Computed values

- KAcTe4 in P4/nbm, tetragonal: r2SCAN+rVV10 mean atomic volume 37.1 Å3/atom
- NaGaHfBr6 in P-31c: r2SCAN+rVV10 mean atomic volume 31.3 Å3/atom
- BaSr2Ca6 in P-6m2, hexagonal: DFT-r2SCAN mean atomic volume 48.8 Å3/atom
- Y2CuSe4 in P21/m: DFT-r2SCAN mean atomic volume 22.5 Å3/atom
- Ba2SnGe2 in Cmmm: DFT-r2SCAN mean atomic volume 31.6 Å3/atom
- Na3I2Br in I4/mmm: r2SCAN+rVV10 mean atomic volume 30.5 Å3/atom
- LaAuGe3 in Cmcm, orthorhombic: DFT-r2SCAN mean atomic volume 21.4 Å3/atom
- ScZr3 in Pmmn, orthorhombic: DFT-r2SCAN mean atomic volume 23.6 Å3/atom
- Ta3NbMo2 in P4/mmm, tetragonal: DFT-r2SCAN mean atomic volume 17.1 Å3/atom
- Tl3Pb4 in I4/mmm: DFT-r2SCAN mean atomic volume 30.9 Å3/atom
- RbCuMn2Cl7 in I-4m2, tetragonal: r2SCAN+U mean atomic volume 23.6 Å3/atom
- K2Li2PuO4 in C2/m, monoclinic: r2SCAN+U mean atomic volume 14.2 Å3/atom
- Zn2In2Ga15 in R-3m, rhombohedral: DFT-r2SCAN mean atomic volume 19.6 Å3/atom
- Ca3Ag6In5 in Immm, orthorhombic: DFT-r2SCAN mean atomic volume 23.0 Å3/atom
- MnRhO4 in I41md: r2SCAN+U mean atomic volume 9.9 Å3/atom
- LiSrGdTe3 in Cmcm, orthorhombic: r2SCAN+rVV10 mean atomic volume 30.9 Å3/atom